When an In atom (bonded to 5 O at 2.10 to 2.28 Å) in a-InGaO (In:Ga = 2:1) (defect-free, melt-quenched sample 8) is calculated with r2SCAN with semicore states (remark: such values missed their lab check, which had only other elements; a learned potential made the glass; the sign means little, as η is near 1), the C_Q(¹¹⁵In) is -171 MHz.
When a gain peak (mostly the O-H stretch of hydrogen-bonded OH bonded to Si) in the infrared difference spectrum (after less before, reacting groups only, field normal to the surface, 20 cm-1 line width) of the step O-HfCl2(OH)* + H2O → O-HfCl(OH)2* + HCl (earlier: HfCl4 binds at O-H and loses Cl as HCl, then H2O replaces the grafted group's Cl with OH, releasing HCl) on (101) surface of α-cristobalite SiO$_{2}$ with 4.9 Q³ silanols/nm² (supercell cross-section 1.6 nm²) is calculated with r2SCAN+rVV10 (remark: not checked against measurements; the product may have lower forms), the ΔI$_{IR}$ gained per cell (equal-height single line) is 280 km/mol.